Task: estimate the DFT-PBEsol result for a neutral native nitrogen interstitial in Al2NP (R3m) (28-atom cell, from the pure elements).
Answer: energy of formation 0.89 eV

Q: What does LAK give for ordered Ba0.5Sr0.5FI (Imma)?
A: The conduction-band effective mass is 0.47 m_0.

Task: estimate the DFT-PBE result for the (110) facet of AlSb (6.6 Å film).
Answer: conduction band minimum below the vacuum level 4.85 eV
Measurements on it find an electron affinity of 3.6 eV (single crystal, (110) face, 300 K).

Q: What does DFT-PBEsol give for the (001) facet of Pd4Se (P-421c) (11.3 Å film)?
A: The mean nearest-neighbour distance is 2.445 Å, the separation of the film's two opposite outermost atomic planes is 9.762 Å and the separation of the closest pair of atoms is 2.412 Å.